Formula	Symmetry	Method	Result
ordered Cs0.5K2.5OI	Cmmm	r2SCAN+rVV10	electron density-of-states effective mass 0.36 mₑ; effective DOS Nc (T = 300 K) 5.5e+18 cm^-3; energy separation between the two lowest conduction bands 0.40 eV; hole effective mass mh* 1.5 mₑ; effective hole mass for density of states calculations 3.3 mₑ; effective DOS Nv (T = 300 K) 1.5e+20 cm^-3
ordered Sr3Sb0.5P1.5	P21/m	r2SCAN+rVV10	electron density-of-states effective mass 0.40 mₑ; effective DOS Nc (T = 300 K) 6.4e+18 cm^-3; energy separation between the two lowest conduction bands 0.05 eV; hole effective mass mh* 0.57 mₑ; effective hole mass for density of states calculations 2.1 mₑ; effective DOS Nv (T = 300 K) 7.8e+19 cm^-3
magnesium telluride	F-43m	r2SCAN+rVV10	electron density-of-states effective mass 0.40 mₑ; effective DOS Nc (T = 300 K) 6.3e+18 cm^-3; energy separation between the two lowest conduction bands 0.85 eV; hole effective mass mh* 0.96 mₑ; effective hole mass for density of states calculations 3.5 mₑ; effective DOS Nv (T = 300 K) 1.6e+20 cm^-3
C11H17ClPd	P-1	r2SCAN+rVV10	electron density-of-states effective mass 7.0 mₑ; effective DOS Nc (T = 300 K) 4.7e+20 cm^-3; energy separation between the two lowest conduction bands 0.06 eV; effective hole mass for density of states calculations 18 mₑ; effective DOS Nv (T = 300 K) 1.9e+21 cm^-3; VB1–VB2 splitting 0.20 eV
CsSrSbCl6	P312	r2SCAN+rVV10	electron density-of-states effective mass 2.0 mₑ; effective DOS Nc (T = 300 K) 6.9e+19 cm^-3; energy separation between the two lowest conduction bands 0.27 eV; hole effective mass mh* 22 mₑ; effective hole mass for density of states calculations 20 mₑ; effective DOS Nv (T = 300 K) 2.3e+21 cm^-3
strontium bismuth oxide (Sr2Bi2O5)	Ima2	r2SCAN	electron density-of-states effective mass 1.6 mₑ; effective DOS Nc (T = 300 K) 5e+19 cm^-3; energy separation between the two lowest conduction bands 0.40 eV; hole effective mass mh* 0.54 mₑ; effective hole mass for density of states calculations 0.54 mₑ; effective DOS Nv (T = 300 K) 9.8e+18 cm^-3
potassium cerium bismuth selenide (K2CeBiSe4)	P2/m	r2SCAN+rVV10	electron density-of-states effective mass 0.67 mₑ; effective DOS Nc (T = 300 K) 1.4e+19 cm^-3; CB1–CB2 separation within the CBM spin channel 0.28 eV; effective hole mass for density of states calculations 27 mₑ; effective DOS Nv (T = 300 K) 3.6e+21 cm^-3; energy separation to the next valence band of the same spin 1.47 eV
zinc manganese tantalum oxide (Zn3Mn2Ta4O16)	P1	r2SCAN+U	electron density-of-states effective mass 6.7 mₑ; effective DOS Nc (T = 300 K) 4.4e+20 cm^-3; CB1–CB2 separation within the CBM spin channel 1.89 eV; E_CBM(opposite spin) − E_CBM 0.15 eV; hole effective mass mh* 13 mₑ; effective hole mass for density of states calculations 7.4 mₑ
Prussian blue analogue CsMnCr(CN)6	-	r2SCAN	electron density-of-states effective mass 11 mₑ; effective DOS Nc (T = 300 K) 8.6e+20 cm^-3; CB1–CB2 separation within the CBM spin channel 0.00 eV; E_CBM(opposite spin) − E_CBM 1.71 eV; hole effective mass mh* 11 mₑ; effective hole mass for density of states calculations 17 mₑ
La2OSe2	Cmc21	r2SCAN+rVV10	electron density-of-states effective mass 0.66 mₑ; effective DOS Nc (T = 300 K) 1.3e+19 cm^-3; energy separation between the two lowest conduction bands 0.65 eV; hole effective mass mh* 1.9 mₑ; effective hole mass for density of states calculations 5.6 mₑ; effective DOS Nv (T = 300 K) 3.3e+20 cm^-3
strontium indium arsenide (SrIn2As2)	P2/m	r2SCAN+rVV10	electron density-of-states effective mass 0.14 mₑ; effective DOS Nc (T = 300 K) 1.2e+18 cm^-3; energy separation between the two lowest conduction bands 0.23 eV; hole effective mass mh* 0.49 mₑ; effective hole mass for density of states calculations 0.80 mₑ; effective DOS Nv (T = 300 K) 1.8e+19 cm^-3
RbK2AsCl6	R3	r2SCAN+rVV10	electron density-of-states effective mass 4.5 mₑ; effective DOS Nc (T = 300 K) 2.4e+20 cm^-3; energy separation between the two lowest conduction bands 0.07 eV; hole effective mass mh* 6.4 mₑ; effective hole mass for density of states calculations 5.8 mₑ; effective DOS Nv (T = 300 K) 3.5e+20 cm^-3
ordered LiTlSe1.5S0.5	C2	r2SCAN+rVV10	electron density-of-states effective mass 0.23 mₑ; effective DOS Nc (T = 300 K) 2.8e+18 cm^-3; energy separation between the two lowest conduction bands 1.20 eV; hole effective mass mh* 0.73 mₑ; effective hole mass for density of states calculations 1.1 mₑ; effective DOS Nv (T = 300 K) 2.8e+19 cm^-3
Rb2UOCl5	I4mm	r2SCAN+U	electron density-of-states effective mass 14 mₑ; effective DOS Nc (T = 300 K) 1.3e+21 cm^-3; CB1–CB2 separation within the CBM spin channel 0.00 eV; E_CBM(opposite spin) − E_CBM 0.53 eV; effective hole mass for density of states calculations 26 mₑ; effective DOS Nv (T = 300 K) 3.3e+21 cm^-3
C16H10N4O2	P-1	r2SCAN+rVV10	electron density-of-states effective mass 8.9 mₑ; effective DOS Nc (T = 300 K) 6.7e+20 cm^-3; energy separation between the two lowest conduction bands 0.00 eV; hole effective mass mh* 15 mₑ; effective hole mass for density of states calculations 11 mₑ; effective DOS Nv (T = 300 K) 9.3e+20 cm^-3
Pa2N3H	C2/m	r2SCAN	electron density-of-states effective mass 8.3 mₑ; effective DOS Nc (T = 300 K) 6e+20 cm^-3; energy separation between the two lowest conduction bands 0.17 eV; hole effective mass mh* 1.1 mₑ; effective hole mass for density of states calculations 2.0 mₑ; effective DOS Nv (T = 300 K) 7e+19 cm^-3
calcium hexaluminate	P63mc	r2SCAN	electron density-of-states effective mass 0.45 mₑ; effective DOS Nc (T = 300 K) 7.6e+18 cm^-3; energy separation between the two lowest conduction bands 0.08 eV; hole effective mass mh* 1.8 mₑ; effective hole mass for density of states calculations 2.6 mₑ; effective DOS Nv (T = 300 K) 1.1e+20 cm^-3
barium magnesium rhenium oxide (Ba4MgRe2O12)	R3m	r2SCAN	electron density-of-states effective mass 5.3 mₑ; effective DOS Nc (T = 300 K) 3.1e+20 cm^-3; energy separation between the two lowest conduction bands 0.03 eV; hole effective mass mh* 5.4 mₑ; effective hole mass for density of states calculations 4.5 mₑ; effective DOS Nv (T = 300 K) 2.4e+20 cm^-3
Na8OI3Br3	R-3m	r2SCAN+rVV10	electron density-of-states effective mass 0.39 mₑ; effective DOS Nc (T = 300 K) 6e+18 cm^-3; energy separation between the two lowest conduction bands 0.95 eV; hole effective mass mh* 7.3 mₑ; effective hole mass for density of states calculations 7.4 mₑ; effective DOS Nv (T = 300 K) 5.1e+20 cm^-3
cobalt manganese chromium oxide (Co3Mn2Cr3O16)	Cm	r2SCAN+U	electron density-of-states effective mass 1.8 mₑ; effective DOS Nc (T = 300 K) 5.8e+19 cm^-3; CB1–CB2 separation within the CBM spin channel 0.07 eV; E_CBM(opposite spin) − E_CBM 0.45 eV; hole effective mass mh* 2.9 mₑ; effective hole mass for density of states calculations 2.3 mₑ
MgBr2	R-3m	r2SCAN+rVV10	electron density-of-states effective mass 0.30 mₑ; effective DOS Nc (T = 300 K) 4e+18 cm^-3; energy separation between the two lowest conduction bands 1.34 eV; hole effective mass mh* 1.3 mₑ; effective hole mass for density of states calculations 2.5 mₑ; effective DOS Nv (T = 300 K) 1e+20 cm^-3
barium gold arsenide (Ba2AuAs)	Fm-3m	r2SCAN+rVV10	electron density-of-states effective mass 0.82 mₑ; effective DOS Nc (T = 300 K) 1.9e+19 cm^-3; energy separation between the two lowest conduction bands 0.82 eV; hole effective mass mh* 0.33 mₑ; effective hole mass for density of states calculations 1.6 mₑ; effective DOS Nv (T = 300 K) 5.1e+19 cm^-3
cesium platinum sulfide (CsPtS2)	Cmcm	r2SCAN+rVV10	electron density-of-states effective mass 7.9 mₑ; effective DOS Nc (T = 300 K) 5.6e+20 cm^-3; CB1–CB2 separation within the CBM spin channel 0.00 eV; hole effective mass mh* 0.97 mₑ; effective hole mass for density of states calculations 5.3 mₑ; effective DOS Nv (T = 300 K) 3.1e+20 cm^-3
barium niobium oxide (Ba4Nb2O9)	P-3m1	r2SCAN	electron density-of-states effective mass 3.1 mₑ; effective DOS Nc (T = 300 K) 1.4e+20 cm^-3; energy separation between the two lowest conduction bands 0.00 eV; hole effective mass mh* 3.3 mₑ; effective hole mass for density of states calculations 4.3 mₑ; effective DOS Nv (T = 300 K) 2.3e+20 cm^-3